Calculated properties

PBEsol on HSE06 geometries predicts that S on N's site next to a vacancy of Ga in wurtzite GaN (space group P63mc) (charge 0, spin 1, about C1 symmetry, nucleus: Ga with 4 N at 1.93 to 1.97 Å, 1.93 Å from the atom with the most spin) has a ⁶⁹Ga quadrupole coupling constant of 15.5 MHz and a ∫(ρ↑ − ρ↓) dV over the atom's Voronoi cell of -0.003 electrons.